First-principles data

PBEsol predicts that MnP-type vanadium arsenide has a magnetic moment of 0.00 μB per atom.
Meep, on r2SCAN predicts that In2Pu6C [Fm-3m, No. 225] has a wire-grid extinction ratio at 365 nm of 24.1 dB and a wire-grid transmittance at 365 nm of 65 %.
r2SCAN+rVV10 gives Bi5Sn2Ba4 [P2/m, No. 10] a width of the hyperbolic range of photon energy of 0.00 eV, a chroma C* of 2, a lightness L* of 75, a redness a* of -1, a yellowness b* of 2 and a least plasma energy over polarisations of 2.33 eV.
r2SCAN predicts that the (111) facet of Zr4N [P2/m, No. 10] has a surface energy of 2.01 J/m².
r2SCAN, for the best-conducting or the mean polarisation gives CdAl5O8 [F-43m] an energy of the lowest plasmon for the best-conducting or the mean polarisation of 1.64 eV.
r2SCAN predicts that SnZrGe [Cmcm, No. 63] has a formation energy of -0.43 eV per atom.
r2SCAN gives filled skutterudite Fe4LaAs12 a density of 7.31 g/cm³, an energy above competing phases of -19 meV/atom, a cohesive energy of 3.69 eV/atom and a states at Fermi level of 0.41 per eV per atom.
HSE06 gives orthorhombic aluminum molybdate a theoretical least direct gap of 5.48 eV, a density of 3.39 g/cm³ and an energy above competing phases of -56 meV/atom.
r2SCAN predicts that AlZnAsS [R3m, No. 160] has an electronic permittivity by r2SCAN of 6.75.
r2SCAN+rVV10 gives the (0001) surface of In3S [R-3m] a surface energy of 0.42 J/m².
r2SCAN+U gives Co2CaO4 [Pnma, No. 62] a density of 5.64 g/cm³ and an energy above competing phases of 39 meV/atom.
r2SCAN gives NiY2B10 [Pbam, No. 55] a density of 4.51 g/cm³, an energy above competing phases of -25 meV/atom, a cohesive energy of 6.31 eV/atom and a states at Fermi level of 0.16 per eV per atom.
Boltzmann equation in the hybrid HSE06 gives manganese metagermanate ilmenite (temperature: 300) a mean width of the phonons, as a share of their frequency, at 300 K by the Boltzmann equation in HSE06 of 1.87 % and a share of the lattice thermal conductivity that is tunnelling between modes at 300 K by the Boltzmann equation in HSE06 of 3.73 %.
r2SCAN+rVV10 gives HgBa2S3 [Pnma, No. 62] a shear modulus of 26 GPa and a Young's modulus of 65 GPa.
r2SCAN gives K2CdO2 [Pbcn] a lattice thermal conductivity in its best direction at 300 K by the Boltzmann equation in r2SCAN of 2.41 W/(m K).
r2SCAN gives ordered Mg0.75Zn0.25S [Pmn21, No. 31] a density of 2.53 g/cm³, an energy above competing phases of 24 meV/atom and a cohesive energy of 3.77 eV/atom.
Boltzmann equation in r2SCAN predicts that monoclinic MoGd2O6 has a share of the lattice thermal conductivity that is tunnelling between modes at 300 K by the Boltzmann equation in r2SCAN of 19.78 % and a mean width of the phonons, as a share of their frequency, at 300 K by the Boltzmann equation in r2SCAN of 2.49 %.
r2SCAN, from the optical spectrum gives NbHf5N6 [C2/m, No. 12] a plasma energy of the free electrons of 5.80 eV.
the Boltzmann equation for a metal (r2SCAN, scaled by Ziman's formula, with PBEsol's spin-orbit correction) predicts that ordered Hf0.5Zr2.5Si2 [P4/m, No. 83] has a phonon-limited resistivity at 77 K by Ziman's formula of 4.94 μΩ cm.
a fit to the RPA's screening (on r2SCAN's bands) gives InGeO3 [P-31m] an inverse range of the screening of 1.31 Å⁻¹.
HSE06, of the electrons alone, at long wavelengths gives Ba7SrTi8O24 [I4mm] a birefringence of 0.108 and a refractive index of 2.215.
r2SCAN gives Rh8TmCa3 [R3m, No. 160] a volume of 17.4 Å³ per atom.
G0W0 from r2SCAN gives Nb3C [Pmmn, No. 59] a lifetime of electrons at 2 eV by G0W0 of 8.3 fs, an inelastic mean free path of electrons at 2 eV by G0W0 of 3.8 nm, an inelastic mean free path of electrons at 5 eV by G0W0 of 0.6 nm, a lifetime of holes at 2 eV by G0W0 of 5.2 fs and an inelastic mean free path of holes at 2 eV by G0W0 of 1.2 nm.
phonons alone in PBEsol, at 300 K predicts that NbZrC2 [R-3m, No. 166] has a mean free path of electrons at 300 K of 6.1 nm.